DFT results

According to PET-OMat-S (machine-learned potential), zirconium cobalt germanide (ZrCo2Ge3) (I4/mmm) (-1% biaxial strain in the (001) plane) has an E_strained − E_unstrained of 1.890 meV/atom and an average in-plane normal stress (+ tensile, − compressive) of -2.002 GPa.

At the DFT-PBEsol level, intermetallic Ru2Al3 (I4/mmm) (+0.75% uniaxial strain along [100]) shows an E_strained − E_unstrained of 0.643 meV/atom and an axial stress under uniaxial loading (tensile positive) of 2.039 GPa.

At the PET-OMat-S (machine-learned potential) level, hexagonal La2O3 (P-3m1) (+2% uniaxial strain along [11-20]) shows an E_strained − E_unstrained of 1.342 meV/atom and an axial stress under uniaxial loading (tensile positive) of 1.303 GPa.

According to AM05, intermetallic SrAg3Al2 (P6/mmm) (-1.5% uniaxial strain along [0001]) (remark: doubtful) has an E_strained − E_unstrained of 1.729 meV/atom.